{"compound": "CH adsorbed on Ru(0001) precovered with 11.8 O per nm²", "system": "1.02 nm² cell", "method": "rev-vdW-DF2", "minimum bond length from adsorbed-species carbon to surface ruthenium [Å]": 1.99, "length of the C–H bond in the adsorbed state [Å]": 1.10}
{"compound": "antipolar orthorhombic (Pbca) Hf0.5Zr0.5O2 with V on 12.5% of the cation sites and compensating vacancies on 3.12% of the cation sites", "system": "stress-free, one quasi-random Zr14Hf13V4O64 cell", "method": "r2SCAN", "remark": "not checked against measurements", "shortest pseudocubic lattice parameter [Å]": 4.977, "intermediate pseudocubic lattice parameter [Å]": 5.075, "longest edge of the pseudocubic cell [Å]": 5.229}
{"compound": "H-passivated Si(110) slab, one H per top Si atom, with 4.8 HCl per square nanometre adsorbed on it", "system": "removal of one surface atom as SiHCl2(g), 1.25 nm² cell", "method": "r2SCAN+rVV10", "remark": "not checked against measurements; a rebuilt layer, which a real surface needn't reach; an upper bound", "lowest-energy removal cost among the sites examined, any ligands taken off the surface [eV]": 2.90}
{"compound": "WF₃Cl⁻ formation by electron attachment to gas-phase WF₄Cl with loss of a neutral fluorine atom", "method": "r2SCAN-D4//ωB97X-D3(BJ)", "remark": "not checked against measurements", "thermodynamic threshold energy at 0 K [eV]": 2.91}
{"compound": "the reaction MoO2* → MoO* + O* on Mo/N-terminated β-Mo2N(001)", "method": "rev-vdW-DF2", "remark": "this method missed its lab check", "forward barrier Ea,fwd, referenced to the adsorbed reactant [eV]": 1.86}
{"compound": "slab model of the tetragonal Hf₀.₅Zr₀.₅O₂ (112) surface (P42/nmc, free-standing, 8 cation layers)", "system": "indexed on a 3.6 × 3.6 × 5.2 Å cell, Hf and Zr in alternate planes, with 1 × (O replaced by 2 Cl) on each face per 37 Å² cell", "method": "r2SCAN+rVV10", "remark": "not checked against measurements; the film left that phase as it relaxed, and what it became depends on the search", "effective coordination number in cation layer 1 from the surface, averaged over both faces": 5.8, "effective coordination number in cation layer 2 from the surface, averaged over both faces": 6.2, "effective coordination number in cation layer 3 from the surface, averaged over both faces": 6.8, "effective coordination number in cation layer 4 from the surface, averaged over both faces": 6.7}
{"compound": "CoSi₂", "space_group": "Fm3̄m", "system": "neutral silicon monovacancy (V_Si), rich limits set by the pure elements or spontaneous vacancies, ignoring other compounds", "method": "optB86b-vdW on r2SCAN geometries", "remark": "not checked against measurements", "Co-rich formation energy [eV]": 1.54, "Si-rich formation energy [eV]": 2.21}
{"compound": "Ir", "space_group": "Fm3̄m", "system": "[010]-oriented step edge on the (100) face, unreconstructed, one layer high", "method": "r2SCAN+rVV10 on rescaled PBEsol geometries", "remark": "not checked against measurements; not resolved from the numerical error", "step-step repulsion strength A (energy per length A/w² at step spacing w) [meV Å]": 252}
{"compound": "interstitial H in a non-crystalline In-Ga-Zn mixed oxide (In:Ga:Zn = 1:3:2 by moles of metal)", "system": "168-atom sample no. 3", "method": "HSE06 (relaxed in HSE06) + transition-state theory with r2SCAN prefactors", "remark": "a learned potential made the glass; the activation energy is too high, to judge by measurements", "log10 of the defect diffusivity in cm²/s, charge +1, 100 °C": -24.5, "log10 of the defect diffusivity in cm²/s, charge +1, 200 °C": -19.7, "log10 of the defect diffusivity in cm²/s, charge +1, 300 °C": -16.5, "log10 of the defect diffusivity in cm²/s, charge +1, 400 °C": -14.2}
{"compound": "amorphous TiO2 with 4.1 OH per nm²", "system": "reaction [C2H5O]* + MoO2Cl2 → Cl* + [C2H5O]MoO2Cl at a full inhibitor layer of ethanol (bound by EtOH + OH* → C2H5O* + H2O; 4.1 per nm²), less one molecule per cell,, 1.46 nm² cell", "method": "ωB97M-V//r2SCAN+rVV10", "remark": "not checked against measurements; in the adsorbed product the ligand only bridges to the surface; one patch of a glass that a learned potential made", "E(adsorbed products) − E(separated reactants) [eV]": -1.48}
{"compound": "SiFI3 adsorbed on Si-terminated tetragonal MoSi2(112)", "method": "optB88-vdW//rev-vdW-DF2", "remark": "the same calculation in rev-vdW-DF2 missed its lab check; an adsorbate has partly split", "chemisorption or physisorption energy (negative if bound) [eV]": -1.94, "formation energy relative to HF(g), SiH₄(g), HI(g) and H₂(g) [eV]": -5.21}
{"compound": "the gas-phase dissociation GeCl3(OPh) → GeCl2(OPh) + Cl", "method": "r2SCAN-D4//ωB97X-D3(BJ)", "remark": "not checked against measurements", "BDE(0 K) [eV]": 3.74}
{"compound": "Ni₂Al₃", "space_group": "P3̄m1", "system": "tungsten replacing aluminum (W_Al), the 2d Al site", "method": "LAK + defect scattering theory", "remark": "not checked against measurements", "Tr(Δρ0)/(3c) (c → 0) [μΩ cm per at.%]": 36.4}
{"compound": "diamond-cubic Ge", "space_group": "Fd-3m", "system": "O on Ge's site, at the measured lattice, charge -2, Cs symmetry, local vibrational mode: the 2nd highest of 2", "method": "r2SCAN", "fraction of the mode's kinetic energy on a Ge atom 1.82 Å from the defect's O atom (larger fraction of 2 such atoms)": 0.32, "mode KE fraction on one Ge at 1.82 Å from defect O (lower of 2 values)": 0.32, "mode kinetic energy fraction on the defect O": 0.28, "angle between ⟨111⟩ and the displacement of the defect O atom [deg]": 21}
{"compound": "the gas-phase dissociative electron attachment e⁻ + Bi(NH2)3 → Bi(NH2)2⁻ + NH2", "method": "r2SCAN-D4//ωB97X-D3(BJ)", "remark": "not checked against measurements", "thermodynamic threshold energy at 0 K [eV]": 1.34}
{"compound": "gaseous AsMe3", "system": "name: trimethylarsine", "method": "PBE0-D3(BJ)//ωB97X-D3(BJ)", "vertical IP [eV]": 8.52, "IE_ad [eV]": 7.84}
{"compound": "wurtzite AlN co-doped with Be (12.5% of cation sites) and Ge (12.5% of cation sites)", "system": "stress-free, one quasi-random Al36Be6Ge6N48 cell, single domain", "method": "r2SCAN+rVV10", "remark": "not checked against measurements", "second-order elastic constant C11 [GPa]": 399, "second-order elastic constant C12 [GPa]": 133, "second-order elastic constant C13 [GPa]": 102, "second-order elastic constant C33 [GPa]": 379, "second-order elastic constant C44 [GPa]": 119}
{"compound": "neutral In atom interacting with a neutral Lu atom in vacuum", "system": "lowest electronic state found, positive if the Lu end is positive", "method": "scalar-relativistic r2SCAN", "dipole moment with the atoms 2.6 Å apart [D]": 1.91}
{"compound": "interface between bcc niobium (110) and fcc copper (111)", "system": "listed from the bottom up, matched at 10:14 surface cells, strained by up to 1.6%, each crystal's close-packed rows turned from the last one's by 9°", "method": "r2SCAN", "remark": "this method missed its lab check; an idealized interface", "work of adhesion between lower Nb and upper Cu [J m-2]": 3.29}
{"compound": "TiO₂ (anatase, 8 f.u. cell, 3 Zr in place of Ti)", "system": "one quasi-random cell, stress-free, space group P2, the ideal anatase cell's axes a ≤ b, single domain at 0 K and fixed strain", "method": "LDA", "remark": "the same calculation in r2SCAN+rVV10 missed its lab check", "effective dielectric constant along the b axis over a ±1 MV/cm field range": 63.3, "induced polarization ΔPb at 1 MV/cm (E ∥ b, polarity with the weaker response) [μC/cm2]": 4.90, "stored energy density at 1 MV/cm along the b axis for the stiffer field polarity [J/cm³]": 2.09, "change in polarization on applying 1 MV/cm along the softer of the ±b directions [μC/cm2]": 6.13, "b-axis energy storage density (ESD) at 1 MV/cm in the softer sense [J/cm³]": 2.62}
{"compound": "neutral Si atom interacting with a neutral Lu atom in vacuum", "system": "lowest electronic state found, head-on collision, by centre-of-mass energy", "method": "scalar-relativistic Hartree-Fock", "remark": "not checked against measurements", "minimum internuclear distance at a collision energy of 1 eV [Å]": 2.058, "minimum internuclear distance at a collision energy of 3 eV [Å]": 1.916, "minimum internuclear distance at a collision energy of 10 eV [Å]": 1.611, "minimum internuclear distance at a collision energy of 30 eV [Å]": 1.331, "minimum internuclear distance at a collision energy of 100 eV [Å]": 1.046, "minimum internuclear distance at a collision energy of 300 eV [Å]": 0.788}
{"compound": "surface reaction AlH₃Cl_ads → AlH₂Cl_ads + H_ads on single-crystal Mo(110)", "method": "harmonic transition-state theory on optB88-vdW//rev-vdW-DF2", "remark": "the same calculation in rev-vdW-DF2 missed its lab check on barriers; a bond is so stretched that an adsorbate may be little more than its pieces; the program warned about an electronic state; the barrier may be too low, as DFT didn't follow the whole path", "lg(k_fwd/s⁻¹) at 200 °C": 8.4, "lg(k_fwd/s⁻¹) at 300 °C": 9.3, "lg(k_fwd/s⁻¹) at 400 °C": 9.8}
{"compound": "gaseous tin tetrabromide (SnBr4)", "system": "Br atom (bonded to Sn; one of 4 alike), isolated molecule", "method": "r2SCAN ΔSCF on r2SCAN+rVV10 geometries", "Br 3d5/2 core-electron binding energy (CEBE) relative to vacuum after calibration to a single measured line [eV]": 76.25, "ΔBE(Br 3d5/2) vs. Br bonded to H in HBr(g) [eV]": -1.11, "Br 3d5/2 initial-state shift vs. H-bound Br in HBr(g) [eV]": 0.29, "final-state effect on the Br 3d5/2 core-electron binding energy shift from Br bonded to H in gaseous HBr [eV]": -1.40}
{"compound": "second intermediate (IM2) in Si-N bond cleavage by HF(aq) in silicon nitride modeled as the cluster SiF₃-N(SiH₃)₂", "system": "3 further explicit waters, etchant at 1 mol/L, associative path; at this point: adduct", "method": "B3LYP-D4/C-PCM", "Si–N_LG distance (LG: leaving group) [Å]": 1.937}
{"compound": "H-precovered Si(001)-(2×1), reaction site excepted, with one As atom as the nearest non-bonded top-layer neighbour of like type", "system": "reaction SiH2Cl2(g) → SiH2Cl* + Cl* (dissociative adsorption) at the two atoms of one dimer (bare Si and bare Si), no H on As, 2.36 nm² cell", "method": "r2SCAN+rVV10", "r(Si-Si), bond formed, in the product geometry [Å]": 2.34, "Cl-Si bond length of the newly formed bond in the product [Å]": 2.08}
{"compound": "gas-phase ion-pair formation e⁻ + SiF2(SMe) → SiF2⁺ + SMe⁻ + e⁻", "method": "r2SCAN-D4//ωB97X-D3(BJ)", "remark": "not checked against measurements", "thermodynamic threshold energy at 0 K [eV]": 10.66}
{"compound": "amorphous In-Ga-Zn oxide (In:Ga:Zn = 1:4:1)", "system": "In atom (bonded to 5 O; 3.28 Å from the defect) at interstitial H (charge -1; as H on metal; nearest metals Ga at 1.6 Å, Ga at 1.7 Å, Ga at 2.9 Å, Ga at 3.1 Å and Ga at 3.2 Å)", "method": "LAK on r2SCAN geometries", "remark": "such values missed their lab check, which had only other elements; a learned potential made the glass; usually not the lowest form at this charge", "¹¹⁵In quadrupolar coupling constant C_Q [MHz]": -220}
{"compound": "amorphous InGaZnO4", "system": "O atom (bonded to 1 In and 3 Zn; 3.43 Å from the defect) at an O vacancy (charge 0; the missing O was bonded to 3 In and 1 Zn; nearest metals Zn at 1.6 Å, In at 1.6 Å, In at 2.3 Å, In at 2.5 Å and Ga at 3.6 Å)", "method": "LAK on r2SCAN geometries", "remark": "such values missed their lab check; a learned potential made the glass", "¹⁷O quadrupolar coupling constant C_Q [MHz]": 3.05}
{"compound": "a free-standing (101) film of 8 cation layers cut from polar orthorhombic (Pca21) ZrO2", "system": "polar axis c, with 3 × (O replaced by NH) on each face per 37 Å² cell, faces named by its polarization as cut", "method": "r2SCAN+rVV10", "remark": "not checked against measurements; the film left that phase as it relaxed, and what it became depends on the search", "mean metal–ligand bond distance ⟨d⟩ in metal layer 7 numbered from the positive polar face [Å]": 2.138, "mean metal–ligand bond distance ⟨d⟩ in metal layer 8 numbered from the positive polar face [Å]": 2.146}
{"compound": "α-quartz SiO2(0001) with 9.7 geminal silanols per nm², then modified (added HF: 0.7 per nm²)", "system": "recoil ejection of F from the surface, kick along the outward normal to the F atom, which has 1 F-Si bond to the surface and lies 2.44 Å below the highest atom, 1.44 nm² cell at 0 K, one trajectory after a recoil of 10.22 eV", "method": "r2SCAN molecular dynamics", "F height change z(57.2 fs) − z(0) [Å]": 3.52, "F height change z(70.7 fs) − z(0) [Å]": 4.04}
{"compound": "t-ZrO₂:Ca (P42/nmc) with 3.12% Ca on the cation sublattice and 1.56% charge-compensating V_O on the O sublattice", "system": "clamped to the polar phase's (001) plane at +1% biaxial strain, in its own lowest orientation, one quasi-random Zr31CaO63 cell", "method": "r2SCAN+rVV10", "ECN(Ca)": 6.5, "mean bond length of calcium atoms [Å]": 2.339, "ECN(Zr)": 6.2, "mean bond length of zirconium atoms [Å]": 2.143, "ECN(O)": 3.1, "mean bond length of oxygen atoms [Å]": 2.147}
{"compound": "neutral Cu atom interacting with a neutral Ru atom in vacuum", "system": "lowest electronic state found, positive if the Ru end is positive", "method": "scalar-relativistic r2SCAN", "dipole moment with the atoms 0.3 Å apart [D]": 0.24, "dipole moment with the atoms 0.35 Å apart [D]": 1.61, "dipole moment with the atoms 0.4 Å apart [D]": 2.24, "dipole moment with the atoms 0.45 Å apart [D]": 2.34, "dipole moment with the atoms 0.5 Å apart [D]": 4.91, "dipole moment with the atoms 0.6 Å apart [D]": 3.70}